r2SCAN with independent particles and G0W0's gap, at 285 nm gives CaTa2O6 (Pm-3) a birefringence at 285 nm (if below the direct band gap) of 0.000 and a n at 285 nm (for ħω < direct E_g) of 2.45.